Simulation summary

TiMn8Ni9Al18 (No. 12) by DFT (r2SCAN) => calculated band gap 0.0 eV
Zn15PtO16 (No. 8), NSP calculation by r2SCANh => calculated band gap 0.5 eV